DFT results

low-density amorphous InGaZnO₄ (5.24 g/cm³), O atom (bonded to 2 Ga and 1 Zn; 2.81 Å from the defect) at interstitial H (charge -1; as H on metal; nearest metals Ga at 1.6 Å, Zn at 3.1 Å, Zn at 3.2 Å, Ga at 3.2 Å and Zn at 3.3 Å) by LAK on r2SCAN geometries (remark: such values missed their lab check; a learned potential made the glass; usually not the lowest form at this charge) -> ¹⁷O NMR quadrupolar coupling parameter C_Q 5.29 MHz